First-principles data

mBEEF run on Hg₂ZnSTe₂(100) (#119), 10.9 Å thick layer finished: electron affinity = 4.61 eV
HSE06 run on Cu₂ZnSnSeTe₃(010) (#8), 8.5 Å thick layer finished: electron affinity = 3.41 eV
HISS run on RbIF, (101) film, about 8 Å thick (on the ordered crystal's own axes), with Na for the outermost Rb finished: electron affinity = 3.11 eV
r²SCAN+rVV10 run on Tl2ZrBr6 (R-3), sheet, 1 layer finished: electron affinity = 3.99 eV
HSEsol run on Gd2S3-type Y₂O₃(001), 19.2 Å thick layer finished: electron affinity = 1.22 eV [observed: Y2O3 (Ia-3): electron affinity = 1.84 eV]
LAK run on NaGaAs (C2/m), (001) surface, 21.3 Å film finished: electron affinity = 2.23 eV
LDA run on Sn₂GeS₂Se₄ (#12), 2D slab, 1-layer-thick film finished: electron affinity = 5.71 eV
r2SCAN run on Pr₂NBi(100) (#129), 4.6 Å thick layer finished: electron affinity = 2.71 eV
HSE06 run on TlNi₃O₆(010) (#12), 16.9 Å thick layer finished: electron affinity = 5.12 eV
HSE06 run on SnGeSeTe (R3m), (010) surface, 8.3 Å film finished: electron affinity = 3.89 eV
PBEsol run on Rb₂NaMnO₄(010) (#11), 5.9 Å thick layer finished: electron affinity = 1.69 eV
SCAN+rVV10 run on Sr₄CaO₅(001) (#87), 5.1 Å thick layer finished: electron affinity = 1.06 eV
r2SCAN run on CsBr, (10-10) film, about 13 Å thick finished: electron affinity = 0.44 eV
HSE06 run on Ba₂InO₃Br(100) (#129), 10.6 Å thick layer finished: electron affinity = 2.63 eV
r2SCAN run on LiFeCl₄(100) (#82), 8.4 Å thick layer finished: electron affinity = 6.07 eV
r2SCAN run on RbSb2 (C2/m), (110) surface, 8.0 Å film finished: electron affinity = 2.48 eV
r2SCAN run on Al5P2As2Sb (Cm), (010) surface, 6.0 Å film finished: electron affinity = 4.99 eV
mBEEF run on InGa₃P₃Sb(112̄0) (#156), 10.1 Å thick layer finished: electron affinity = 3.91 eV
HSEsol run on BiF2Cl (Cmcm), (001) surface, 10.8 Å film finished: electron affinity = 4.41 eV
PBEsol run on trirutile ZnTa₂O₆(001), 13.7 Å thick layer finished: electron affinity = 4.76 eV
r2SCAN run on Y₂PtTe(112̄0) (#166), 6.1 Å thick layer finished: electron affinity = 3.14 eV
r2SCAN run on Sn₃As₂S₆(101̄1) (#147), 13.2 Å thick layer finished: electron affinity = 3.52 eV
HSE06 run on Ga4AlN2P3, (11-20) film, about 7 Å thick (on the ordered crystal's own axes), with As for the outermost P finished: electron affinity = 3.83 eV
HSE06 run on RbC(010) (#62), 4.7 Å thick layer finished: electron affinity = 0.52 eV